crystal	theory	remark	d(Mo)_min at the bottom of the step [Å]	q_Bader at the step foot [e]	absolute Hirshfeld spin moment at the foot of the step [Bohr magnetons]
isolated Sn adatom at a close-packed step edge of Mo(110)	r2SCAN+rVV10	the slab's magnetism may be an artefact	2.81	-0.25	0.00